DFT results

We ran r2SCAN ΔSCF on r2SCAN+rVV10 geometries on a surface Zn atom (bonded to 3 O, and to O of the adsorbate; 2.7 Å below the adsorbate-free surface's top heavy atom) beside intact adsorbed H2O2 on bare amorphous InGaZnO4 (coverage 0.86 per nm²) (remark: its lab check passed, but had no case like this; one small patch, and a learned potential made the glass; its calibration, in a metal, may not carry over; at best metastable, as a reacted form is lower) and found that its EB(Zn 2p3/2) (adsorbate-free surface E_vac = 0, calibrated to one experimental line) is 1027.26 eV.